ScInTe₃ (space group Cmc2₁) by HSE06, with r2SCAN's spin-orbit correction -> computed band gap energy Eg of the photodiode material 0.90 eV
Ru₄Te₇Se (space group R3), wavelength: 670, thickness: 2500, diameter: 30, bias: 5, gap: HSE06, bands: semilocal by HSE06, with r2SCAN's spin-orbit correction -> computed band gap energy Eg of the photodiode material 0.84 eV
K₃Na₃Sc₂In₄O₁₂ (space group C2/m), wavelength: 248, thickness: 2000, diameter: 50, bias: 3, gap: HSE06, bands: semilocal by HSE06, with r2SCAN's spin-orbit correction -> computed band gap energy Eg of the photodiode material 4.24 eV
CsGeCl3 (space group Cmc21) by HSE06, with r2SCAN's spin-orbit correction -> computed band gap energy Eg of the photodiode material 2.26 eV
ThSb2O7 (space group Imma), wavelength: 248, thickness: 2000, diameter: 80, bias: 5, gap: HSE06, bands: semilocal by HSE06, with r2SCAN's spin-orbit correction -> computed band gap energy Eg of the photodiode material 3.57 eV
Ce₂CdN₂Se₂ (space group P4₂/nmc) by HSE06, with r2SCAN's spin-orbit correction -> computed band gap energy Eg of the photodiode material 1.77 eV
gamma-Bi₂MoO₆ by HSE06, with r2SCAN's spin-orbit correction -> computed band gap energy Eg of the photodiode material 3.20 eV
CoAuO2 (space group R-3m), wavelength: 500, thickness: 600, diameter: 10, bias: 0.5, gap: HSE06, bands: semilocal by HSE06, with r2SCAN's spin-orbit correction -> computed band gap energy Eg of the photodiode material 1.27 eV
CaP₂N₄ (space group P2₁), wavelength: 193, thickness: 2000, diameter: 80, bias: 5, gap: HSE06, bands: semilocal by HSE06, without spin-orbit coupling -> computed band gap energy Eg of the photodiode material 5.59 eV
Pd₂P₃S (space group C2/c), wavelength: 630, thickness: 500, diameter: 5, bias: 0, gap: G0W0, bands: semilocal by G0W0 from r2SCAN, with r2SCAN's spin-orbit correction -> computed band gap energy Eg of the photodiode material 1.29 eV
SnGeS2 (space group P21/m), wavelength: 670, thickness: 2500, diameter: 30, bias: 5, gap: HSE06, bands: semilocal by HSE06, with r2SCAN's spin-orbit correction -> computed band gap energy Eg of the photodiode material 1.13 eV
Sr₃Ca₆Sn₂GeS₁₂ (space group Pmm2) by HSE06, with r2SCAN's spin-orbit correction -> computed band gap energy Eg of the photodiode material 1.05 eV